Simulation summary

NbWS2Se2 (space group P-3m1, trigonal) / GFN1-xTB (tight binding) (remark: doubtful: it relaxed to a cell whose proportions differ from the given one's by over 8%; without LO-TO splitting) / highest zone-center phonon frequency: 413 cm-1
sodium yttrium indium bromide NaYIn2Br6 (space group R3, rhombohedral) / DFT (r2SCAN) (remark: without LO-TO splitting) / highest zone-center phonon frequency: 188 cm-1
UAs2O6 (space group P-3m1, trigonal) / MACE-MPA-0 (machine-learned potential) (remark: without LO-TO splitting) / highest zone-center phonon frequency: 611 cm-1
scandium gallium magnesium oxide ScGaMgO4 (space group R3m, rhombohedral) / DFT-PBEsol (remark: without LO-TO splitting) / highest zone-center phonon frequency: 662 cm-1